OH/H2O-terminated GaN(0001) (3:1, one ligand on every top Ga) after HF adsorption at 1.0 nm⁻², 1.05 nm² cell | RPBE//r²SCAN+rVV10 (remark: a rebuilt layer, which a real surface needn't reach; the polar slab has an unscreened field; the starting surface has a lower form) | ΔE_vac vs. the unmodified surface (referenced to the potential deep in the slab): 0.50 eV
initially bare monoclinic WO3(001), after replacing 2.8 O per nm² by 2 Br each, 1.08 nm² cell | RPBE//r²SCAN+rVV10 | ΔE_vac vs. the unmodified surface (referenced to the potential deep in the slab): 0.05 eV